First-principles data

- cubic Al3Ag (Pm-3m), (111)-oriented surface, 11.6-Å-thick slab: PBE+D3 (remark: doubtful: it includes the strain energy of another functional's geometry) γ_surf 0.9 J m-2